Calculated properties

TiSi2C3 in P3m1, No. 156, on the lattice of TaSi2C3 by PET-OMat-S (machine-learned potential) (remark: without LO-TO splitting) => ω_max(Γ) 760 cm⁻¹
TaWRu4Ag2 in C2/m by DFT (PBEsol) (remark: without LO-TO splitting) => ω_max(Γ) 256 cm⁻¹
ZrSi2 in Cmcm, No. 63 by HSE06 hybrid DFT (remark: without LO-TO splitting) => ω_max(Γ) 453 cm⁻¹
ordered Cs0.2K0.8H in C2/m, No. 12, -1% biaxial strain in the (001) plane by r2SCAN meta-GGA (remark: without LO-TO splitting) => ω_max(Γ) 773 cm⁻¹
PtCo4Pd in P2/m, No. 10 by r2SCAN meta-GGA (remark: without LO-TO splitting) => ω_max(Γ) 288 cm⁻¹
MnSe2 in P63/mmc, on the lattice of VSe2 by rVV10 (remark: without LO-TO splitting) => ω_max(Γ) 262 cm⁻¹
CaCdOS in P63mc, No. 186 by SG4 (remark: without LO-TO splitting) => ω_max(Γ) 538 cm⁻¹
ordered Ge0.5Si1.5C3 in Cm, No. 8, at 5 GPa by DFT (PBEsol) (remark: without LO-TO splitting) => ω_max(Γ) 1098 cm⁻¹
Cd4GeS5 in I4/mmm, No. 139 by r2SCAN meta-GGA (remark: doubtful: differences from other cells or methods may come from unequal k-meshes, smearings or other settings; without LO-TO splitting) => ω_max(Γ) 258 cm⁻¹
Al4N2PAs in R3m, No. 160 by r2SCAN meta-GGA (remark: without LO-TO splitting) => ω_max(Γ) 730 cm⁻¹
GdAuZn2Ga in I-4m2, No. 119 by DFT (PBEsol) (remark: without LO-TO splitting) => ω_max(Γ) 256 cm⁻¹
Cu2MnSnTeSe3 in Cm, No. 8 by DFT (PBEsol) (remark: without LO-TO splitting) => ω_max(Γ) 236 cm⁻¹
Ba3AsBr3 in Pm-3m, on the lattice of Sr3AsBr3 by r2SCAN meta-GGA (remark: without LO-TO splitting) => ω_max(Γ) 168 cm⁻¹
YClBr2 in C2/m by rVV10 (remark: without LO-TO splitting) => ω_max(Γ) 253 cm⁻¹
CsLuSSe in R3m by PET-OMAD-S (machine-learned potential) (remark: without LO-TO splitting) => ω_max(Γ) 234 cm⁻¹
NbMoSi in Fmmm, No. 69 by PET-OMAD-S (machine-learned potential) (remark: without LO-TO splitting) => ω_max(Γ) 435 cm⁻¹